At the rev-vdW-DF2 level, the band of the bend of SH bonded to Hf (one mode per cell) at the reacting site after the step O-HfI3* + H2S → O-HfI2(SH)* + HI (earlier: HfI4 binds at O-H and loses I as HI) on α-cristobalite SiO2(101) with 4.9 single silanols per nm² (1.6 nm² cell) (remark: such values missed their lab check in r2SCAN+rVV10; the product may have lower forms) shows a harmonic frequency ω of 593 cm-1.
According to rev-vdW-DF2, the band of the rock of CH3 bonded to Si (the lower in wavenumber of 2 such; one mode per cell) at the reacting site after the step N-H* + SiMe2(NMe2)2 → N-SiMe2(NMe2)* + HNMe2 on β-Si₃N₄(0001) with surface densities of 6.0 nm⁻² for NH₂ and 6.0 nm⁻² for NH (simulation cell of 1.5 nm²) (remark: such values missed their lab check in r2SCAN+rVV10; the product may have lower forms) has a harmonic frequency ω of 735 cm-1.
According to rev-vdW-DF2, the band of the torsion of SH bonded to Zn (mixed with the torsion of SH2 bonded to Zn; one mode per cell) at the reacting site before the step S-H* + HfCl4 → S-HfCl3* + HCl on zinc-blende ZnS(110), with one H2S for each top Zn, a third of them split into SH and H (1.2 nm² cell) (remark: less sure, as it couples to atoms that were held) has a harmonic frequency ω of 437 cm-1.
According to HSE06 at r2SCAN's lattice, Zn on Ga's site next to interstitial F in wurtzite GaN (space group P63mc) (charge -1, Cs symmetry, local vibrational mode: the highest of 6, mostly of atoms other than the defect's F) (remark: may lie within the host's longitudinal optical band) has a harmonic frequency ω of 772 cm-1.
According to r2SCAN+rVV10, the band of the skeletal bend at N bonded to two C and Si (mixed with the torsion of CH3 bonded to C; skeletal bend at CH2 bonded to C and N; the lower in wavenumber of 2 such; one mode per cell) at the reacting site before the step O-H* + O-SiH2(NEt2)* → (O)2SiH2* + HNEt2 (earlier: SiH2(NEt2)2 binds at O-H and loses NEt2 as HNEt2) on amorphous InGaZnO4 with 6.9 OH per nm² (1.2 nm² cell) (remark: such values missed their lab check in r2SCAN+rVV10; one small patch, and a learned potential made the glass) has a harmonic frequency ω of 309 cm-1 and a harmonic band position after H → D exchange of 260 cm-1.
According to PBEsol, the band of the umbrella of GeH3 bonded to Si (2 modes per cell) at the reacting site after the step Ge2H6(g) → GeH3* + GeH3* (at an adatom and the nearest rest atom (bare Si and bare Si)) on clean Si(111)(2×2) with adatoms (simulation cell of 1.5 nm²) (remark: the product may have lower forms) has a harmonic band position averaged over modes with intensities as weights of 736 cm-1.
According to PBEsol at r2SCAN's lattice, the (Liᵢ–Ga_As) defect complex in gallium arsenide (charge 0, Cs but nearly C3v symmetry, local vibrational mode: the highest of 4, mainly a stretch of Ga-Li) has an ω_harm (64-site cell, 1 k-point) of 396 cm-1.
At the r2SCAN+rVV10 level, the band of the Hf-O stretch of O bonded to Hf and two La (one mode per cell) at the reacting site after the step HfCl4 → HfCl3* + Cl* on uncovered hexagonal La₂O₃(0001) (simulation cell of 1.2 nm²) (remark: such values missed their lab check in r2SCAN+rVV10; other bonds also changed, which the equation doesn't show; the product may have lower forms) shows a harmonic frequency ω of 692 cm-1.